Computed values

AlO4V2 (I41/amd, #141) by PBE (remark: doubtful) → density of states within about 0.4 eV of the Fermi level 0.363 states/eV per atom
PtSSe (C2/m, #12), neutral selenium vacancy defect, 36-atom host supercell by GFN1-xTB (tight binding) → density of states within about 0.4 eV of the Fermi level 0.319 states/eV per atom